| crystal | space group | functional | average distance from Ir to its 10 nearest neighbors [angstrom] |
|---|---|---|---|
| Pt3IrSi4 | Cm | r2SCAN | 2.648 |
| monoclinic Ni2IrCoSi4 | P21/m | PBE | 2.570 |